DFT results

[HSE06-D3(BJ)//r2SCAN+rVV10] a-Si3N4 with 4.3 NH2/nm² and 4.3 NH/nm², reaction [C2H3O2]* + Hf(MeCp)2Me(OMe) → Me* + [C2H3O2]Hf(MeCp)2(OMe) (Hf(MeCp)2Me(OMe) = methoxo(methyl)bis(methylcyclopentadienyl)hafnium) at a full inhibitor layer of acetic acid (bound by AcOH + NH2* → C2H3O2* + NH3; 4.3 per nm²), surface cell area 1.16 nm² (remark: not checked against measurements; an unconfirmed saddle; its edge-sharing tetrahedra may be unusually reactive; one patch of a glass that a learned potential made; the slab has a lower form): ΔETS (vs. separated reactants) = 1.97 eV, activation barrier relative to the adsorbed state = 2.84 eV
[optB88-vdW//r2SCAN+rVV10] non-crystalline SiO2 with 4.1 surface OH groups per square nanometer, reaction O-H* + MoCl5 → O-MoCl4* + HCl at a full inhibitor layer of (dimethylamino)trimethylsilane (bound by SiMe3(NMe2) + H* → SiC3H9* + C2H7N; 2.8 per nm²), less one molecule per cell,, surface cell area 1.45 nm² (remark: not checked against measurements; one patch of a glass that a learned potential made; the slab has a lower form): ΔETS (vs. separated reactants) = 0.12 eV, activation barrier relative to the adsorbed state = 0.98 eV, transition-state destabilization by the inhibitor (positive if raised), inhibited minus uninhibited surface at their respective best sites = 0.74 eV, ΔE, separated reactants → separated products = 0.11 eV
[rev-vdW-DF2//r2SCAN+rVV10] bare W(110) slab, reaction [S]* + SiH2(NEt2)2 → NEt2* + [S]SiH2(NEt2) (SiH2(NEt2)2 = bis(diethylamino)silane) at a full inhibitor layer of butanethiol (bound by BuSH → C4H9* + S* + ½ H2; 2.7 per nm²), surface cell area 1.48 nm² (remark: not checked against measurements; from a constrained structure, not a true saddle): ΔETS (vs. separated reactants) = 2.21 eV, activation barrier relative to the adsorbed state = 3.04 eV
[HSE06-D3(BJ)//r2SCAN+rVV10] non-crystalline HfO2 with 6.7 surface OH groups per square nanometer, reaction [C2H5S]* + Hf(NMe2)4 → NMe2* + [C2H5S]Hf(NMe2)3 (Hf(NMe2)4 = tetrakis(dimethylamido)hafnium) at a full inhibitor layer of ethanethiol (bound by EtSH + OH* → C2H5S* + H2O; 3.3 per nm²), less one molecule per cell,, surface cell area 1.19 nm² (remark: not checked against measurements; an unconfirmed saddle; one patch of a glass that a learned potential made): ΔETS (vs. separated reactants) = -0.71 eV, activation barrier relative to the adsorbed state = 0.75 eV
[optB88-vdW//r2SCAN+rVV10] bare Ru(0001) slab, reaction RuO4 → RuO3* + O* at a full inhibitor layer of 1,3-dimethylimidazol-2-ylidene (bound by IMe → C5H7N2* + ½ H2; 3.8 per nm²), surface cell area 1.57 nm² (remark: not checked against measurements; from a constrained structure, not a true saddle; its electronic state is in doubt; the inhibitors move aside, over an unknown barrier; the top may be a constrained point on the way into the layer): ΔETS (vs. separated reactants) = -1.92 eV, transition-state destabilization by the inhibitor (positive if raised), inhibited minus uninhibited surface at their respective best sites = 2.64 eV
[rev-vdW-DF2//r2SCAN+rVV10] bare Cu(111), reaction [C2H3O2]* + Zr(NMe2)4 → NMe2* + [C2H3O2]Zr(NMe2)3* (Zr(NMe2)4 = tetrakis(dimethylamido)zirconium) at a full inhibitor layer of acetic acid (bound by AcOH → C2H3O2* + ½ H2; 6.7 per nm²), less one molecule per cell,, 1.48 nm² cell (remark: not checked against measurements; from a constrained structure, not a true saddle; the top may be a constrained point on the way into the layer): ΔETS (vs. separated reactants) = 0.10 eV
[HSE06-D3(BJ)//r2SCAN+rVV10] non-crystalline Al2O3 with 7.2 surface OH groups per square nanometer, reaction O-H* + MoCl5 → O-MoCl4* + HCl at a full inhibitor layer of butanoic acid (bound by nPrCOOH + OH* → C4H7O2* + H2O; 4.5 per nm²), surface cell area 1.11 nm² (remark: not checked against measurements; from a constrained structure, not a true saddle; one patch of a glass that a learned potential made; the slab has a lower form): ΔETS (vs. separated reactants) = 3.07 eV, activation barrier relative to the adsorbed state = 3.65 eV, transition-state destabilization by the inhibitor (positive if raised), inhibited minus uninhibited surface at their respective best sites = 4.51 eV
[rev-vdW-DF2//r2SCAN+rVV10] bare TiN(100), reaction Ru(tmm)(CO)3 → Ru(tmm)(CO)2* + CO* (Ru(tmm)(CO)3 = tricarbonyl(trimethylenemethane)ruthenium) at a full inhibitor layer of benzenethiol (bound by PhSH → C6H5S* + ½ H2; 2.8 per nm²), less one molecule per cell,, 1.78 nm² cell (remark: not checked against measurements; a spectator ligand has slipped on or left its metal; an unconfirmed saddle): ΔETS (vs. separated reactants) = 0.58 eV, transition-state destabilization by the inhibitor (positive if raised), inhibited minus uninhibited surface at their respective best sites = 0.87 eV